| Crystal | Space group | Functional | Remark | First-shell ⟨d⟩ at the P site [Å] |
|---|---|---|---|---|
| Cs1 H1 P1 | C2/m | DFT-r2SCAN | - | 1.432 |
| ordered Ba₀.₅Ca₀.₅Mn₂P₂ | Pm | DFT-PBEsol | doubtful | 2.348 |